Calculated properties

| Crystal | Space group | Theory | Result |
|---|---|---|---|
| Hf2SbSe6 | C2/m | r2SCAN+rVV10 | wavelength of the reflectance dip 520 nm; reflectivity at the dip 28 % |
| Eu2TiO5 | Pnma | HSE06 | computed E$_{gap}$ 3.42 eV |
| sodium bismuth protactinium telluride Na$_3$Bi$_3$PaTe$_8$ | R$\bar{3}$m | r2SCAN+rVV10 | Bi quadrupolar coupling constant C$_Q$ (absolute value) 66.2 MHz; highest NQR transition frequency for Bi 10.6 MHz |
| rubidium thallium bromide Rb$_4$TlBr$_6$ | P4/mnc | r2SCAN+rVV10 | light transmittance τ$_v$ of a 10 nm layer 92 %; width of the energy range where the principal components of Re ε differ in sign 1.07 eV; average interband ε₂ between 800 and 2500 nm 0.06 |